formula & case & method & upward displacement of the S atom at 129.6 fs [Å] \\
\hline
(110)-oriented copper with 16.7 × 10¹⁴ sulfur atoms/cm² added to its bare surface & recoil ejection of S from the surface, outermost surface S, 4-fold coordinated to Cu, one run after a 5.734 eV kick straight out along the normal, lateral cell area 0.72 nm², 0 K & r²SCAN molecular dynamics & 3.53 \\